trigonal NbVC [P3m1], neutral missing C atom (Va_{C}) (next to 6 V), 36 atoms/cell by r2SCAN-L → electronic density of states near the Fermi level (within about 0.4 eV) 0.690 states/eV per atom
orthorhombic W2Cr (001) surface [Cmcm], 6.5 Å thick by MS-PBEl → electronic density of states near the Fermi level (within about 0.2 eV) 0.949 states/eV per atom
tetragonal LaFeRuGe2 [I-4m2], neutral interstitial C atom (C_{i}), 25 atoms/cell by SOGGA → electronic density of states near the Fermi level (within about 0.4 eV) 0.666 states/eV per atom
tetragonal La4Sc (101) surface [I4/mmm], 7.2 Å thick by r2SCAN+SOC → electronic density of states near the Fermi level (within about 0.2 eV) 1.637 states/eV per atom
monoclinic NbVAu10 [C2/m] by optPBE-vdW (remark: not the ground state) → net spin moment 0.14 μB per atom
tetragonal Mn2NiAl3 [P4/mmm] by SevenNet-0 (machine-learned potential) → c44 97.38 GPa, polycrystalline Poisson's ratio ν (Hill average) 0.345, polycrystalline longitudinal sound velocity 6.248 km/s, polycrystalline shear wave velocity 3.041 km/s, Debye temperature derived from elastic moduli 434.3 K
4H-SnS2 [P63mc], Rh substituting for Sn, 1 in 8 by rev-vdW-DF2 (remark: doubtful: it includes the strain energy of another functional's geometry) → substitution energy E_sub 0.33 eV
tetragonal Zr5TaGe4 [P4/m], neutral Ge self-interstitial (Ge_{i}), 30 atoms/cell by AM05 → electronic density of states near the Fermi level (within about 0.4 eV) 0.523 states/eV per atom